Calculated properties

With r2SCAN, we obtain for orthorhombic Ni1 Sc4 Si8 [Pmm2, no. 25] an incompressibility of 99 GPa.
With r2SCAN, we obtain for HoCrO4F [C2/m] an energy offset between the first and second valence bands of 0.16 eV.